Relaxed structures from a DFT study of these cases:
- N on O's site near the interface of amorphous HfO2 on amorphous InGaZn4O7
- N on O's site with added H near the interface of amorphous HfO2 on amorphous InGaZn4O7

They can include metastable forms and reference structures, such as a clean host or a free molecule. Learned potentials proposed many of the starting structures, and made any amorphous part.

A periodic cell (Ga11Hf40In11NO156Zn44, charge +3), relaxed in r2SCAN:
263
Lattice="11 0 0 0 11 0 0 0 26.5684" pbc="T T T"
O 4.364 8.566 0.224
O 10.942 7.118 0.607
In 1.456 2.489 0.828
O 2.833 6.457 0.849
O 6.797 8.907 0.923
O 9.707 9.513 0.852
Zn 0.194 10.742 1.022
Zn 7.392 7.048 1.106
O 6.244 5.489 1.335
Zn 5.921 1.765 1.4
O 1.116 4.426 1.441
Zn 2.842 8.378 1.508
In 7.968 10.497 1.568
O 5.188 10.937 1.56
O 1.839 9.958 1.714
O 10.883 1.512 2.004
Zn 4.522 5.982 1.957
Zn 10.145 8.033 2.131
Zn 3.355 0.084 2.155
O 7.808 1.381 2.399
O 2.611 1.91 2.525
Zn 5.543 9.075 2.478
O 5.447 3.197 2.601
O 8.955 4.046 2.68
Zn 6.99 4.299 2.699
Zn 1.748 5.633 2.689
Ga 9.34 2.283 2.772
O 8.548 7.134 2.795
O 4.295 7.7 2.931
O 3.462 5.275 3.58
O 7.097 9.841 3.586
Zn 1.016 1.698 3.675
In 3.805 3.132 3.797
O 0.359 6.232 3.942
O 10.315 9.062 3.954
O 4.035 10.589 4.009
In 9.196 5.564 4.131
Zn 5.869 0.168 4.344
Zn 8.211 8.485 4.32
O 10.079 1.818 4.499
O 2.247 8.271 4.545
O 7.214 4.854 4.636
Ga 3.719 6.933 4.624
Ga 0.47 7.883 4.803
Zn 10.244 10.864 4.755
O 5.173 2 5.015
O 1.948 3.029 5.104
Ga 2.76 9.959 5.07
O 1.325 0.214 5.161
Zn 6.486 3.325 5.441
Zn 1.131 4.87 5.487
O 8.495 7.119 5.661
O 5.184 7.31 5.697
O 10.213 4.746 5.936
Zn 9.638 2.883 6.145
O 2.596 6.026 6.078
Zn 6.642 6.078 6.109
O 9.071 10.529 6.239
Ga 1.566 1.665 6.359
O 6.05 10.764 6.363
O 0.28 7.865 6.661
Zn 4.88 1.358 6.769
O 7.805 2.385 6.756
Zn 5.501 8.881 6.752
O 3.307 9.355 6.811
O 5.428 4.438 6.856
Ga 7.687 0.475 6.967
Zn 2.158 7.557 7.311
O 3.016 1.202 7.435
O 0.176 2.299 7.386
Zn 3.815 5.281 7.445
In 9.554 6.457 7.355
Zn 10.066 9.361 7.358
O 0.48 10.684 7.942
O 7.668 5.557 7.964
Ga 3.052 10.49 8.224
In 6.687 3.683 8.417
O 6.274 8.328 8.44
O 5.325 2.058 8.522
Zn 0.645 3.913 8.675
O 3.405 6.994 8.707
O 7.579 0.254 8.76
O 2.596 4.212 8.774
O 10.772 5.596 8.758
O 9.403 8.344 8.836
N 1.336 10.252 9.032
Ga 10.891 1.205 9.082
Zn 3.487 2.552 9.095
In 6.791 6.52 9.632
O 4.21 10.313 9.639
O 1.61 0.546 9.725
Zn 5.775 0.601 9.705
Zn 4.617 8.33 9.713
O 10.617 2.79 9.89
In 7.716 9.41 9.871
O 5.303 4.991 9.975
O 9.868 0.117 10.208
O 7.353 3.216 10.437
In 3.234 5.646 10.38
In 10.876 9.203 10.437
Zn 8.247 1.448 10.509
Ga 10.365 6.055 10.479
O 3.915 2.121 10.936
O 8.504 6.194 10.871
O 0.639 7.323 10.859
O 6.287 8.101 10.957
O 6.924 0.088 11.177
Zn 5.516 3.466 11.337
O 3.772 7.43 11.497
In 3.313 0.052 11.579
O 9.018 9.004 11.558
Zn 8.498 4.357 11.655
O 10.522 4.695 11.744
Zn 10.778 2.713 11.808
O 1.538 9.937 11.942
O 2.446 4.77 12.108
Zn 2.047 8.067 12.109
Zn 9.359 10.79 12.3
O 9.09 1.721 12.362
Zn 2.723 2.768 12.415
Zn 8.291 7.469 12.549
Ga 5.187 8.06 12.615
O 4.743 9.861 12.607
O 1.02 1.91 12.99
Zn 6.396 10.88 13.027
O 5.128 4.03 13.157
Zn 0.531 5.541 13.175
O 3.728 1.05 13.423
O 6.539 7.031 13.402
O 8.195 4.183 13.558
O 1.44 7.197 13.692
Zn 1.019 10.948 13.744
Zn 3.479 5.037 13.791
O 6.564 1.689 13.868
O 9.577 6.721 13.863
O 10.202 10.046 13.879
Ga 8.287 2.369 13.955
Zn 6.48 5.111 13.965
Zn 10.751 8.195 14.322
O 7.183 9.592 14.269
O 2.912 3.227 14.429
O 4.504 8.174 14.592
Zn 4.063 10.323 14.599
Hf 4.8 2.271 14.718
O 10.912 4.329 14.663
O 2.193 9.77 14.875
Hf 1.089 2.732 15.035
O 9.358 1.573 15.222
Hf 9.258 5.325 15.364
Hf 2.569 7.756 15.402
Hf 8.746 10.337 15.398
O 3.046 5.79 15.501
Hf 6.509 7.86 15.524
O 0.991 0.883 15.618
O 7.247 5.915 15.615
O 4.742 0.695 16.007
O 5.063 3.819 16.039
O 0.632 7.905 16.11
O 8.466 8.353 16.118
O 8.191 3.777 16.213
O 7.532 0.481 16.539
O 10.273 9.992 16.612
O 1.806 3.345 16.839
Hf 1.329 10.304 16.896
O 5.354 6.583 17.007
O 5.835 9.123 16.962
Hf 8.735 2.09 17.239
Hf 3.35 4.672 17.203
O 9.797 6.034 17.16
O 2.904 8.78 17.167
Hf 6.58 4.715 17.381
Hf 10.116 8.037 17.478
Hf 5.837 0.079 17.666
O 1.953 0.724 18.1
O 10.225 3.514 18.081
Hf 4.465 7.923 18.195
O 10.147 1.02 18.302
O 7.22 2.862 18.322
O 2.975 6.265 18.402
Hf 0.889 2.314 18.537
O 4.872 4.262 18.519
O 0.358 9.377 18.631
O 7.649 5.807 18.751
O 8.751 8.645 18.928
O 7.473 0.271 19.003
O 4.743 9.87 18.968
O 5.081 1.481 19.218
O 2.3 3.817 19.237
Hf 9.53 5.107 19.204
O 0.277 6.844 19.352
Hf 9.335 10.594 19.565
O 5.59 7.401 19.86
Hf 4.165 3.216 20.11
Hf 1.809 5.661 20.154
Hf 7.174 1.962 20.312
Hf 7.629 7.673 20.303
O 8.618 3.611 20.386
Hf 1.038 8.748 20.39
O 0.602 1.987 20.53
O 2.372 10.293 20.543
Hf 4.333 10.945 20.56
O 10.913 4.667 20.76
O 2.683 7.543 20.758
O 8.947 1.089 20.858
O 8.943 6.381 20.949
O 5.879 3.393 21.121
O 10.844 10.311 21.053
O 3.308 1.649 21.177
O 3.557 4.981 21.24
O 8.31 9.489 21.295
O 6.135 0.49 21.444
Hf 9.972 2.709 21.575
Hf 4.66 7.337 21.707
Hf 1.564 0.692 21.825
O 4.67 9.409 21.905
O 10.917 7.947 22.09
O 6.679 7.948 22.186
O 1.37 5.886 22.387
Hf 10.182 5.862 22.479
O 7.838 2.492 22.692
O 5.716 5.851 22.715
Hf 6.544 10.004 22.726
Hf 9.837 9.835 22.836
O 10.823 1.103 22.954
O 1.717 3.224 22.974
Hf 6.52 4.027 22.978
O 1.649 9.684 22.976
O 10.27 3.895 23.209
Hf 2.943 4.642 23.188
O 3.552 7.22 23.429
Hf 1.53 7.697 23.447
O 8.253 5.448 23.454
O 4.607 3.433 23.648
O 8.241 10.83 23.589
O 2.379 0.954 23.764
O 8.812 8.22 23.8
Hf 7.073 7.033 24.117
O 5.686 0.541 24.259
Hf 0.503 2.428 24.473
O 10.969 6.683 24.536
O 6.009 8.842 24.54
Hf 7.736 1.472 24.651
O 10.78 9.629 24.71
Hf 4.043 1.839 24.859
Zn 9.085 4.098 24.89
O 7.144 3.534 24.984
O 2.494 5.595 24.977
Hf 1.829 10.401 24.955
O 9.518 2.036 25.123
O 5.561 6.102 25.332
O 2.134 8.385 25.297
Hf 3.861 7.121 25.531
O 2.358 2.865 25.578
Hf 9.835 8.074 25.629
O 10.917 4.067 25.714
O 3.63 10.977 25.808
O 8.199 6.94 25.916
O 0.819 0.823 26.046
Hf 5.529 10.139 26.071
Zn 5.88 4.359 26.268
Hf 0.979 5.61 26.333
O 7.218 0.396 26.355
O 5.052 2.582 26.409

A periodic cell (Ga11HHf40In11NO156Zn44, charge +5, net moment 1 μB), relaxed in r2SCAN:
264
Lattice="11 0 0 0 11 0 0 0 26.5684" pbc="T T T"
O 4.366 8.554 0.218
O 10.952 7.117 0.591
In 1.45 2.482 0.833
O 9.707 9.506 0.842
O 2.83 6.462 0.861
O 6.768 8.909 0.961
Zn 0.19 10.745 1.006
Zn 7.388 7.069 1.095
Zn 5.928 1.753 1.42
O 1.107 4.421 1.439
O 6.242 5.524 1.352
Zn 2.832 8.392 1.498
O 5.153 10.953 1.543
In 7.974 10.48 1.578
O 1.842 9.976 1.697
O 10.864 1.507 1.985
Zn 4.533 6.027 2.001
Zn 10.191 8.047 2.123
Zn 3.347 0.083 2.232
O 7.784 1.369 2.392
O 2.614 1.919 2.538
O 5.406 3.244 2.519
Zn 5.498 9.121 2.515
O 8.919 4.018 2.656
Zn 6.963 4.308 2.717
Zn 1.796 5.626 2.661
Ga 9.322 2.26 2.772
O 8.582 7.112 2.768
O 4.236 7.744 2.945
Zn 1 1.705 3.647
O 3.479 5.306 3.615
O 7.07 9.853 3.583
In 3.829 3.151 3.802
O 0.378 6.233 3.904
O 10.316 9.055 3.943
In 9.239 5.535 4.058
O 4.077 10.611 4.086
Zn 8.166 8.449 4.199
Zn 5.935 0.194 4.424
O 10.087 1.812 4.491
O 7.249 4.93 4.645
Ga 3.684 6.99 4.66
O 2.239 8.344 4.67
Ga 0.468 7.877 4.801
Zn 10.296 10.848 4.793
O 5.272 2.054 4.979
O 1.941 3.098 5.047
O 1.322 0.246 5.151
Ga 2.789 10.031 5.182
Zn 1.155 4.918 5.436
Zn 6.551 3.387 5.487
O 8.474 7.265 5.723
O 5.162 7.42 5.693
O 10.219 4.666 5.871
O 2.557 6.093 6.098
Zn 6.578 6.155 6.08
Zn 9.675 2.789 6.178
O 9.016 10.56 6.18
Ga 1.618 1.742 6.282
O 6.14 10.843 6.486
O 0.122 7.695 6.613
Zn 4.938 1.405 6.742
O 7.83 2.438 6.819
O 5.359 4.503 6.806
Zn 5.373 9.003 6.771
Zn 9.267 8.848 6.86
O 3.307 9.501 6.952
Ga 7.774 0.553 7.1
O 3.084 1.232 7.237
In 9.571 6.183 7.291
O 0.238 2.124 7.437
Zn 3.732 5.297 7.45
Zn 2.03 7.63 7.354
O 0.386 10.307 7.849
O 7.618 5.562 7.894
In 6.561 3.803 8.437
O 6.162 8.436 8.444
Ga 2.979 10.703 8.38
O 5.285 2.134 8.502
N 1.118 9.48 8.461
O 9.025 8.038 8.59
Zn 0.586 3.715 8.735
O 3.307 6.977 8.707
O 2.526 4.197 8.824
O 10.718 5.392 8.792
O 8.123 0.284 8.883
Zn 3.325 2.489 9.134
Ga 0.229 1.005 9.211
In 6.911 6.667 9.546
O 2.062 0.899 9.577
Zn 4.465 8.302 9.682
O 4.245 10.332 9.687
O 10.451 2.505 9.899
O 5.342 5.115 9.941
In 7.212 9.63 9.926
Zn 5.595 1.095 10.02
In 10.297 8.82 9.994
Zn 8.352 1.609 10.383
O 7.337 3.306 10.427
In 3.245 5.627 10.375
Ga 10.357 5.895 10.496
O 10.663 10.779 10.5
O 0.461 7.342 10.802
O 8.52 6.202 10.882
O 6.135 8.068 10.946
O 4.113 2.237 10.973
O 6.813 0.303 11.17
H 1.005 10.414 11.347
Zn 5.568 3.678 11.366
O 8.717 9.079 11.39
O 3.648 7.462 11.496
In 3.489 0.119 11.592
Zn 8.455 4.394 11.692
Zn 10.789 2.636 11.824
O 10.539 4.592 11.765
Zn 1.881 8.096 11.961
O 1.701 10.074 11.981
O 2.459 4.76 12.125
Zn 9.472 10.731 12.166
O 9.084 1.648 12.276
Zn 2.786 2.767 12.462
Zn 8.213 7.523 12.535
Ga 5.091 8.037 12.628
O 4.793 9.873 12.661
O 1.056 1.931 13.028
Zn 0.624 5.497 13.147
Zn 6.44 10.892 13.059
O 5.152 4.087 13.189
O 3.757 1.097 13.43
O 6.484 7.03 13.398
O 8.22 4.16 13.573
O 1.423 7.238 13.601
Zn 3.52 5.073 13.806
O 9.503 6.746 13.824
O 10.232 10.027 13.789
Zn 0.982 0.042 13.875
O 6.586 1.695 13.877
Ga 8.315 2.335 13.89
Zn 6.514 5.12 14.017
O 7.243 9.57 14.228
Zn 10.729 8.171 14.277
O 2.963 3.26 14.464
O 4.479 8.19 14.593
Zn 4.064 10.33 14.624
Hf 4.846 2.295 14.744
O 10.961 4.388 14.666
O 2.17 9.822 14.899
Hf 1.144 2.81 15.08
O 9.372 1.556 15.17
Hf 9.285 5.356 15.36
Hf 2.518 7.778 15.362
Hf 8.785 10.342 15.36
O 3.047 5.829 15.495
Hf 6.519 7.872 15.501
O 7.276 5.942 15.632
O 1.002 0.974 15.702
O 4.76 0.706 16.004
O 5.119 3.851 16.039
O 0.598 7.782 16.048
O 8.468 8.378 16.127
O 8.239 3.805 16.215
O 7.573 0.459 16.53
O 10.353 9.967 16.513
O 1.846 3.416 16.878
O 5.827 9.125 16.928
Hf 1.367 10.35 16.942
O 5.348 6.563 17.005
O 2.878 8.775 17.149
Hf 8.771 2.095 17.199
Hf 3.399 4.738 17.21
O 9.784 6.038 17.184
Hf 6.612 4.722 17.386
Hf 10.122 8.046 17.441
Hf 5.862 0.073 17.655
O 2.003 0.759 18.142
O 10.238 3.509 18.088
Hf 4.466 7.931 18.168
O 10.162 0.999 18.277
O 7.244 2.837 18.289
O 2.998 6.288 18.438
Hf 0.91 2.34 18.548
O 4.9 4.259 18.525
O 0.363 9.385 18.598
O 7.654 5.821 18.785
O 8.779 8.633 18.931
O 4.745 9.874 18.942
O 7.473 0.237 19
O 5.102 1.483 19.215
Hf 9.542 5.106 19.216
O 2.311 3.818 19.286
O 0.304 6.849 19.372
Hf 9.339 10.591 19.558
O 5.589 7.41 19.841
Hf 4.173 3.212 20.106
Hf 1.818 5.658 20.184
Hf 7.175 1.948 20.264
Hf 7.638 7.643 20.28
O 8.613 3.601 20.383
Hf 1.037 8.732 20.363
O 0.6 1.984 20.532
O 2.38 10.276 20.526
Hf 4.34 10.936 20.547
O 10.917 4.664 20.766
O 2.668 7.548 20.82
O 8.938 1.084 20.852
O 8.942 6.364 20.989
O 10.851 10.301 21.04
O 5.898 3.37 21.119
O 3.315 1.636 21.172
O 3.609 5.015 21.24
O 8.314 9.48 21.295
O 6.147 0.483 21.432
Hf 9.966 2.697 21.573
Hf 4.676 7.316 21.685
Hf 1.568 0.672 21.802
O 4.68 9.394 21.894
O 10.943 7.939 22.073
O 6.688 7.931 22.169
O 1.384 5.865 22.392
Hf 10.21 5.866 22.499
O 7.88 2.489 22.742
O 5.772 5.835 22.705
Hf 6.563 9.983 22.688
Hf 9.852 9.79 22.816
O 10.842 1.116 22.956
O 1.781 3.256 23.013
Hf 6.525 3.999 22.956
O 1.658 9.695 22.969
O 10.314 3.884 23.204
Hf 3.007 4.686 23.196
O 3.579 7.145 23.425
Hf 1.572 7.7 23.408
O 8.274 5.372 23.534
O 4.639 3.427 23.642
O 8.262 10.785 23.602
O 2.385 0.961 23.75
O 8.858 8.144 23.75
Hf 7.082 7.032 24.108
O 5.715 0.551 24.242
Hf 0.566 2.43 24.454
O 0.011 6.675 24.522
O 6.042 8.836 24.531
Hf 7.722 1.402 24.651
O 10.784 9.62 24.701
Hf 4.048 1.813 24.811
Zn 9.095 4.024 24.84
Hf 1.832 10.393 24.944
O 7.145 3.483 25.032
O 2.532 5.553 25.014
O 9.512 2.079 25.126
O 5.579 6.088 25.325
O 2.166 8.377 25.261
Hf 3.866 7.098 25.543
O 2.424 2.821 25.617
Hf 9.857 8.059 25.616
O 10.953 4.043 25.695
O 3.649 10.967 25.765
O 8.192 6.98 25.91
O 0.81 0.826 26.019
Hf 5.531 10.114 26.079
Zn 5.902 4.396 26.299
Hf 0.989 5.6 26.329
O 7.235 0.352 26.352
O 5.167 2.59 26.356

A periodic cell (Ga11HHf40In11NO156Zn44, charge +6), relaxed in r2SCAN:
264
Lattice="11 0 0 0 11 0 0 0 26.5684" pbc="T T T"
O 4.364 8.538 0.196
O 10.961 7.109 0.582
In 1.467 2.469 0.845
O 9.708 9.483 0.85
O 2.839 6.437 0.854
O 6.738 8.874 0.993
Zn 0.188 10.725 1.005
Zn 7.376 7.043 1.094
O 6.248 5.48 1.343
Zn 5.928 1.748 1.432
O 1.107 4.404 1.435
Zn 2.85 8.366 1.509
O 5.181 10.947 1.496
O 1.865 9.962 1.644
In 7.968 10.446 1.584
O 10.891 1.479 1.985
Zn 4.551 5.998 2.022
Zn 10.203 8.022 2.126
Zn 3.364 0.085 2.164
O 7.79 1.346 2.377
O 2.637 1.902 2.543
O 5.422 3.211 2.558
O 8.945 3.975 2.63
Zn 5.468 9.142 2.572
Zn 6.989 4.268 2.712
Zn 1.816 5.6 2.657
O 8.592 7.067 2.742
Ga 9.341 2.216 2.767
O 4.229 7.714 2.941
O 3.485 5.281 3.631
O 7.1 9.839 3.589
Zn 1.024 1.661 3.66
In 3.846 3.128 3.844
O 0.389 6.211 3.887
O 10.327 9.027 3.946
In 9.262 5.488 4.032
O 4.158 10.535 3.969
Zn 8.152 8.389 4.162
Zn 5.981 0.205 4.434
O 10.11 1.746 4.484
O 7.28 4.853 4.634
Ga 3.67 6.973 4.679
O 2.249 8.335 4.68
Ga 0.486 7.848 4.802
Zn 10.326 10.799 4.818
O 5.271 2.012 5.023
O 1.961 3.063 5.052
Ga 2.872 10.018 5.115
O 1.397 0.222 5.174
Zn 1.17 4.879 5.416
Zn 6.596 3.318 5.512
O 8.441 7.205 5.679
O 5.182 7.389 5.66
O 10.244 4.591 5.839
Zn 6.573 6.103 6.021
O 2.524 6.079 6.109
Zn 9.723 2.715 6.176
Ga 1.695 1.714 6.307
O 9.186 10.55 6.334
O 6.257 10.832 6.46
O 0.046 7.615 6.582
Zn 5.445 8.991 6.708
Zn 5.03 1.347 6.82
O 7.891 2.395 6.824
O 5.344 4.48 6.77
Zn 9.215 8.752 6.812
O 3.546 9.675 6.827
Ga 7.856 0.523 7.159
In 9.573 6.086 7.243
O 3.153 1.315 7.324
Zn 3.73 5.278 7.434
O 0.303 2.037 7.471
Zn 1.849 7.469 7.483
O 7.619 5.532 7.851
N 1.579 9.444 8.231
O 0.482 10.018 8.155
In 6.523 3.862 8.444
O 6.155 8.479 8.419
Ga 3.124 10.708 8.389
O 8.968 7.876 8.53
O 5.372 2.122 8.567
Zn 0.605 3.684 8.739
O 3.285 6.902 8.698
O 2.532 4.18 8.829
O 10.764 5.378 8.767
O 8.099 0.247 8.962
Zn 3.393 2.494 9.123
Ga 0.359 0.961 9.253
In 7.036 6.801 9.444
Zn 4.418 8.211 9.64
O 2.171 0.888 9.678
O 4.343 10.252 9.709
O 10.494 2.457 9.904
O 5.375 5.19 9.912
In 10.02 8.903 9.933
In 6.848 9.803 10.006
Zn 5.821 1.601 10.335
Zn 8.53 1.659 10.309
O 7.324 3.294 10.442
In 3.235 5.589 10.38
Ga 10.379 5.971 10.445
O 10.662 10.761 10.506
O 0.372 7.509 10.671
O 8.535 6.235 10.86
O 6.065 8.034 10.911
O 4.131 2.416 10.997
O 6.819 0.409 11.31
Zn 5.564 3.961 11.418
O 8.537 9.159 11.378
H 1.014 10.408 11.37
In 3.529 0.143 11.514
O 3.584 7.437 11.493
Zn 8.478 4.437 11.676
O 10.557 4.648 11.71
Zn 10.822 2.692 11.834
Zn 1.812 8.126 11.887
O 1.725 10.105 11.999
O 2.442 4.774 12.156
Zn 9.388 10.761 12.157
O 9.118 1.705 12.266
Zn 2.803 2.773 12.475
Zn 8.166 7.555 12.499
Ga 5.041 8.029 12.595
O 4.777 9.869 12.645
O 1.063 1.963 13.047
Zn 0.654 5.498 13.122
Zn 6.379 10.932 13.143
O 5.145 4.16 13.242
O 3.811 1.125 13.372
O 6.456 7.063 13.387
O 8.225 4.203 13.56
O 1.378 7.276 13.558
Zn 0.964 0.07 13.844
Zn 3.496 5.095 13.843
O 9.445 6.785 13.81
O 10.192 10.068 13.777
O 6.594 1.747 13.925
Ga 8.321 2.373 13.863
Zn 6.53 5.168 14.04
Zn 10.688 8.2 14.222
O 7.196 9.599 14.273
O 2.965 3.263 14.481
O 10.958 4.419 14.648
O 4.447 8.195 14.586
Zn 4.027 10.363 14.574
Hf 4.843 2.317 14.763
O 2.15 9.868 14.893
Hf 1.137 2.838 15.089
O 9.355 1.589 15.164
Hf 9.278 5.389 15.333
Hf 2.494 7.811 15.314
Hf 8.764 10.382 15.357
O 2.98 5.857 15.515
Hf 6.504 7.913 15.475
O 7.268 5.99 15.649
O 0.976 1.003 15.711
O 4.738 0.71 15.993
O 0.558 7.883 16.009
O 5.104 3.87 16.06
O 8.466 8.411 16.118
O 8.229 3.846 16.212
O 7.553 0.491 16.534
O 10.309 10.038 16.553
O 1.842 3.444 16.891
O 5.814 9.121 16.933
Hf 1.347 10.356 16.921
O 5.292 6.536 17.011
O 2.853 8.765 17.124
Hf 8.755 2.129 17.173
Hf 3.396 4.779 17.229
O 9.796 6.051 17.169
Hf 6.594 4.748 17.382
Hf 10.097 8.062 17.422
Hf 5.838 0.076 17.647
O 1.988 0.754 18.14
O 10.227 3.513 18.091
Hf 4.438 7.936 18.154
O 10.137 1.019 18.283
O 7.226 2.846 18.272
Hf 0.915 2.347 18.54
O 4.892 4.275 18.544
O 2.982 6.308 18.489
O 0.353 9.374 18.586
O 7.654 5.851 18.783
O 8.765 8.628 18.925
O 4.709 9.881 18.932
O 7.444 0.218 18.999
O 5.09 1.487 19.211
Hf 9.545 5.131 19.215
O 2.297 3.821 19.305
O 0.286 6.831 19.386
Hf 9.313 10.578 19.549
O 5.563 7.413 19.834
Hf 4.162 3.216 20.108
Hf 7.154 1.954 20.23
Hf 1.799 5.654 20.208
Hf 7.618 7.632 20.261
O 8.601 3.611 20.362
Hf 1.018 8.735 20.358
O 0.584 1.981 20.522
O 2.365 10.275 20.531
Hf 4.329 10.935 20.547
O 8.925 1.104 20.818
O 10.896 4.658 20.778
O 2.625 7.548 20.898
O 8.928 6.365 20.991
O 10.828 10.297 21.028
O 5.89 3.352 21.124
O 3.303 1.636 21.169
O 3.607 5.011 21.26
O 8.298 9.489 21.288
O 6.14 0.487 21.424
Hf 9.956 2.71 21.563
Hf 4.673 7.306 21.683
Hf 1.554 0.681 21.799
O 4.676 9.386 21.891
O 10.939 7.929 22.066
O 6.689 7.921 22.157
O 1.369 5.83 22.403
Hf 10.19 5.889 22.512
O 7.914 2.49 22.727
O 5.814 5.825 22.683
Hf 6.572 9.979 22.667
Hf 9.865 9.789 22.824
O 10.822 1.104 22.949
O 1.728 3.222 22.989
Hf 6.518 3.982 22.953
O 1.619 9.699 22.964
O 10.311 3.879 23.212
Hf 2.979 4.658 23.204
O 3.594 7.087 23.427
Hf 1.598 7.687 23.37
O 8.293 5.373 23.533
O 4.622 3.423 23.639
O 8.265 10.786 23.583
O 2.383 0.955 23.746
O 8.87 8.133 23.741
Hf 7.088 7.035 24.113
O 5.721 0.559 24.238
Hf 0.541 2.398 24.475
O 0.025 6.683 24.509
O 6.066 8.836 24.514
Hf 7.717 1.376 24.666
O 10.774 9.632 24.718
Hf 4.059 1.803 24.83
Zn 9.081 4.003 24.827
Hf 1.833 10.378 24.941
O 7.147 3.469 24.999
O 2.525 5.517 25.017
O 9.509 2.07 25.134
O 2.185 8.363 25.221
O 5.589 6.074 25.317
O 2.409 2.809 25.602
Hf 3.86 7.061 25.552
Hf 9.869 8.055 25.617
O 10.942 4.033 25.69
O 3.653 10.954 25.753
O 8.189 6.99 25.912
O 0.813 0.817 26.018
Hf 5.533 10.09 26.073
O 7.271 0.288 26.328
Zn 5.911 4.368 26.283
Hf 0.983 5.58 26.33
O 5.164 2.566 26.373
